Simulation summary

When the second transition state in the aqueous oxidation of the Si-Si bond of SiH2(OH)-SiF3 (a cluster model of silicon) by H2O2 (3 further explicit waters, etchant at 1 mol/L, multistep oxidation; at this point: Si-O forms, Si-Si breaks, O-O breaks and H transfer) is calculated with B3LYP-D4/C-PCM, the Si-Si distance (bond to the leaving group) is 2.427 Å, the magnitude of the imaginary frequency is 348 cm-1, the Si-O distance (forming bond) is 2.519 Å and the angle between the forming bond and the bond to the leaving group is 40 degrees.
We ran PBE0-D3(BJ)/SMD//B3LYP-D4 on aqueous Si–N bond cleavage in Si(NHSiH₃)(NH₂)₂-NH₂ (Si3N4 cluster model) by H2O with the assistance of H₃PO₄ (3 further explicit waters, etchant at 1 mol/L, associative path) (remark: this method missed its lab check; ωB97M-V's Si-N barriers are far below those from measured etch rates) and found that its Gibbs energy barrier at 25 °C (largest rise from the reactants or any minimum reached first) is 29.9 kJ/mol and its log10 of the Eyring rate per bond in s⁻¹ (25 °C, 1 mol/L of etchant) is 7.6.
When the etch step (*O)3Si(OH) + HCl(g) → (*O)3SiCl + H2O(g) (HCl replacing OH) on amorphous SiO2 with 4.1 OH per nm² (at a site where one Si atom starts bonded to O at 1.59, O at 1.61, O at 1.64, O at 1.65 Å, 1.45 nm² cell) is calculated with ωB97M-V//r2SCAN+rVV10 with a CCSD(T) cluster correction (remark: not checked against measurements; one patch of a glass that a learned potential made; one site of one small amorphous model; the surface is metastable, as it has a lower form), the adsorption energy before reaction (negative if bound) is -0.39 eV, the reaction energy (from the separated reactants to the separated products) is 0.49 eV, the reaction energy (from the separated reactants to the adsorbed products, before desorption) is 0.28 eV and the desorption energy of the gaseous product is 0.21 eV.
When 4H-Ag (space group #194) is calculated with PBEsol + Boltzmann transport, the phonon-limited resistivity at 373 K (along a) is 2.33 μΩ cm, the phonon-limited resistivity at 373 K (along c) is 2.21 μΩ cm and the phonon-limited resistivity at 373 K (averaged over directions) is 2.29 μΩ cm.
When a molecularly adsorbed ethylbenzene layer on molybdenum (321) (1.11 nm² cell, PhEt: ethylbenzene) is calculated with r2SCAN+rVV10//rev-vdW-DF2 (remark: not checked against measurements), the mean adsorption energy per adsorbate (negative if bound) (0.9 per nm²) is -2.95 eV, the mean adsorption energy per adsorbate (negative if bound) (1.8 per nm²) is -2.92 eV, the mean adsorption energy per adsorbate (negative if bound) (2.7 per nm²) is -2.21 eV and the mean adsorption energy per adsorbate (negative if bound) (3.6 per nm²) is -1.69 eV.
When the formation of Al(N(CH₃)₂)3Br* and ScBr₂* from Al(N(CH₃)₂)3* and ScBr₃* on the Al/Sc termination of Al₃Sc(111) is calculated with RPBE//rev-vdW-DF2 (remark: this method puts whole depositions too far uphill), the reaction energy (each species adsorbed separately) is 1.09 eV.
When an O atom (bonded to 1 In and 2 Ga; 2.79 Å from the defect) at an O vacancy (charge +2; the missing O was bonded to 2 Ga and 1 Zn; nearest metals Zn at 2.8 Å, Ga at 3.0 Å, Ga at 3.1 Å, Ga at 3.1 Å and Zn at 3.1 Å) in low-density amorphous InGaZnO₄ (5.24 g/cm³) is calculated with r2SCAN (remark: not checked against measurements; a learned potential made the glass; includes a lasting rearrangement of the glass; without the cell's charged background, about 0.2 eV higher per unit of positive charge; with the core hole its sign may differ), the initial-state O 1s binding-energy shift (relative to its element's mean in the defect-free film) is 0.35 eV and the initial-state O 1s binding-energy shift (relative to the same atom without the defect) is -0.19 eV.
We ran transition-state theory on rev-vdW-DF2//r2SCAN+rVV10 on the reaction N-AlMe(OiPr)* + NH3 → N-Al(NH2)(OiPr)* + CH4 (co-reactant's ligand exchange; following N-H* + AlMe2(OiPr) → N-AlMe(OiPr)* + CH4; the grafted Al is bonded to one N and two NH2 of the surface) on beta-Si₃N₄ (0001) surface, 6.0 NH₂/nm² + 6.0 NH/nm² (1.50 nm² cell) (remark: r2SCAN+rVV10 missed its lab check on barriers; a lower path may exist) and found that its log10 of the rate of crossing the barrier in s⁻¹ (from the gas at 1 Torr, per free site, 100 °C) is -6.5, its log10 of the rate of crossing the barrier in s⁻¹ (from the gas at 1 Torr, per free site, 200 °C) is -4.5, its log10 of the rate of crossing the barrier in s⁻¹ (from the gas at 1 Torr, per free site, 300 °C) is -3.1, its log10 of the rate of crossing the barrier in s⁻¹ (from the gas at 1 Torr, per free site, 400 °C) is -2.1, its log10 of the rate constant of crossing the barrier in s⁻¹ (from the adsorbed state, 100 °C) is -0.8 and its log10 of the rate constant of crossing the barrier in s⁻¹ (from the adsorbed state, 200 °C) is 2.0.
We ran ωB97M-V//ωB97X-D3(BJ) on the gas-phase abstraction Ir(acac)(cod) + H → Ir(CH3C(O)CHC(CH2)O)(cod) + H2 (acac: acetylacetonate, cod: 1,5-cyclooctadiene) (remark: this method missed its lab check on transition metals' reaction enthalpies) and found that its reaction enthalpy at 298 K is -36.5 kJ/mol, its Gibbs energy of reaction at 100 °C and 1 bar is -43.5 kJ/mol, its Gibbs energy of reaction at 200 °C and 1 bar is -45.9 kJ/mol, its Gibbs energy of reaction at 300 °C and 1 bar is -48.5 kJ/mol and its Gibbs energy of reaction at 400 °C and 1 bar is -51.1 kJ/mol.
When the transfer of SiH from adsorbed cyclo[CH(SiH)CHCHCHCH] to the Si-terminated (112) face of tetragonal MoSi₂ to leave adsorbed Cp is calculated with harmonic transition-state theory on rev-vdW-DF2 (remark: this method missed its lab check on barriers; the surface itself rearranges; the saddle has no imaginary mode on a rigid slab), the log10 of the forward rate constant in s⁻¹ (200 °C) is 7.8, the log10 of the forward rate constant in s⁻¹ (300 °C) is 9.2, the log10 of the forward rate constant in s⁻¹ (400 °C) is 10.1 and the log10 of the backward rate constant in s⁻¹ (300 °C, per site at unit coverages) is 10.2.
When the boron–hydrogen complex (B_C–Hᵢ) in 4H-SiC (4H polytype, charge -1, spin 1/2, on the quasi-cubic site of C, about Cs symmetry, nucleus: C with 4 Si at 1.87 to 1.89 Å, 3.44 Å from the atom with the most spin) is calculated with DD-PBE0 on HSE06 geometries (remark: this charge is never the stable one), the isotropic ¹³C hyperfine coupling a is 32.2 MHz, the axial ¹³C hyperfine coupling b (A∥ = a + 2b) is 2.15 MHz and the net spin on the atom (in its Voronoi cell) is 0.024 electrons.
When a slab model of the orthorhombic Pca21 HfO₂ (010) surface (free-standing, 2 cation layers) (polar axis c, in-plane lattice relaxed, with areas as cut, bare) is calculated with r2SCAN+rVV10 (remark: not checked against measurements; the film left that phase as it relaxed, and what it became depends on the search), the mean bond length of O bound to 2 cations (at the surface) is 1.95 Å, the mean Bader charge of O bound to 2 cations (at the surface) is -1.20 e, the mean bond length of O bound to 4 cations (at the surface) is 2.21 Å and the mean Bader charge of O bound to 4 cations (at the surface) is -1.36 e.
We ran CCSD(T)//ωB97X-D3(BJ) on the gas-phase dissociation ReO(OH) → ReO + OH (remark: not checked against measurements; some of this molecule's thresholds have a large triples correction; a ground state's spin is unsure; lacks the spin-orbit correction) and found that its bond dissociation energy at 0 K is 4.97 eV.
When the reaction [C4H9S]* + HfCp(OMe)3 → OMe* + [C4H9S]Hf(C5H5)(OMe)2 (HfCp(OMe)3 = (cyclopentadienyl)trimethoxohafnium) at a full inhibitor layer of butanethiol (bound by BuSH → C4H9S* + ½ H2; 5.7 per nm²), less one molecule per cell, on clean Ru(0001) (1.57 nm² cell, gas at 10 Pa) is calculated with transition-state theory on r2SCAN+rVV10 (remark: not checked against measurements; from a constrained structure, not a true saddle; the true top may be higher; with estimated vibrations), the log10 of the prefactor of the reaction from the adsorbed state in s⁻¹ (250 °C) is 8.4 and the log10 of the rate constant of the reaction from the adsorbed state in s⁻¹ (250 °C) is -17.0.
We ran optB88-vdW//rev-vdW-DF2 on the reaction 2 Ni(tmeda)Cl2(g) + 8 SiHCl3(g) → Ni2Si(s) + 2 tmeda(g) + 7 SiCl4(g) + 4 H2(g) (tmeda: tetramethylethylenediamine) (remark: this method missed its lab check, putting depositions too far uphill) and found that its electronic reaction energy is -2.75 eV, its reaction free energy with each gas at 1 bar (200 °C) is -4.53 eV, its reaction free energy with each gas at 1 bar (300 °C) is -4.83 eV and its reaction free energy with each gas at 1 bar (400 °C) is -5.13 eV.
When gaseous HfF(NMe2) (name: (dimethylamido)fluorohafnium) is calculated with ωB97X-D3(BJ), the Hirshfeld charge on the Hf atom is 0.41 e, the Hirshfeld charge on the F atom is -0.28 e and the Hirshfeld charge on the dimethylamido ligand is -0.12 e.
When a sulfur-vacancy complex (S_Si–Va_Si) in diamond cubic Si (space group #227) (charge -1, spin 1/2, about Cs symmetry, nucleus: Si with 4 Si at 2.36 Å, 4.09 Å from the atom with the most spin, mean of 2 alike) is calculated with DD-PBE0 on HSE06 geometries (remark: sensitive to the k-mesh), the net spin on the atom (in its Voronoi cell) is 0.016 electrons.
We ran ωB97M-V//ωB97X-D3(BJ) on the addition channel of the gas-phase MoO₂Br₂ + Si₂H₆ reaction leading to MoO(SiH₃O)(SiH₃)Br₂ and found that its Eckart tunneling factor at the highest transition state (100 °C) is 1.1, its Eckart tunneling factor at the highest transition state (200 °C) is 1.1, its Eckart tunneling factor at the highest transition state (300 °C) is 1 and its Eckart tunneling factor at the highest transition state (400 °C) is 1.
When a shorted capacitor of polar (Pca21) Hf0.5Zr0.5O2 (001) between CoAl(110) electrodes (8 cation planes thick, ordered alloy, CsCl-type CoAl strained to fit the film, abrupt single-domain model, polarization counted from cubic fluorite) is calculated with PBEsol on r2SCAN+rVV10 geometries (remark: the same calculation in HSE06 missed its lab check; the electrode is strained by up to 6.9%; sensitive to spin), the electron barrier (interface that the polarization points away from) is 1.20 eV, the electron barrier (interface that the polarization points toward) is 1.94 eV, the hole barrier (interface that the polarization points away from) is 2.86 eV and the hole barrier (interface that the polarization points toward) is 2.12 eV.
We ran r2SCAN on HSE06 geometries on a carbon-on-oxygen substitution (C_O) in sapphire (Al₂O₃) (charge 0, spin 1, about C2 symmetry, nucleus: Al with 5 O at 1.83 to 2.06 Å and 1 C at 2.09 Å, 2.09 Å from the atom with the most spin, mean of 2 alike) (remark: the isotropic part lacks core polarization) and found that its isotropic ²⁷Al hyperfine coupling a is 35.9 MHz and its axial ²⁷Al hyperfine coupling b (A∥ = a + 2b) is 6.11 MHz.
When the reaction [C4H9S]* + RuCp2 → C5H5* + [C4H9S]Ru(C5H5) (RuCp2 = bis(cyclopentadienyl)ruthenium) at a full inhibitor layer of butanethiol (bound by BuSH → C4H9S* + ½ H2; 6.1 per nm²), less one molecule per cell, on bare Cu(111) (1.48 nm² cell) is calculated with rev-vdW-DF2//r2SCAN+rVV10 (remark: not checked against measurements), the reaction energy (from the separated reactants to the separated products) is 2.81 eV.
We ran r2SCAN on one Na interstitial in organosilicate glass (SiCOH) with one CH3 per Si (charge +1, Fermi level at mid-gap, mean over cells' lowest sites) (remark: not checked against measurements; the glass is a bond-switching model) and found that its solution energy (against bulk Na) is -1.15 eV and its solution energy (against a free Na atom) is -2.22 eV.
When pseudomorphic Cu on clean TiN(100) is calculated with RPBE (remark: the same calculation in r2SCAN+rVV10 missed its lab check on wetting), the energy per atom to add monolayer 1 from the unstrained bulk metal (negative if it wets) is 0.95 eV, the energy per atom to add monolayer 2 from the unstrained bulk metal is -0.18 eV, the energy per atom to add monolayer 3 from the unstrained bulk metal is 0.03 eV, the change in surface energy from the first monolayer, against the bulk metal is 1.70 J/m² and the binding energy per atom of the first monolayer against free atoms (positive if bound) is 2.09 eV.
When CH₂CHCC(ads) → CHCHCC(ads) + H(ads) on RhAl(110) with mixed Al/Rh termination is calculated with rev-vdW-DF2 (remark: this method missed its lab check), the activation barrier from the adsorbed reactant is 0.54 eV.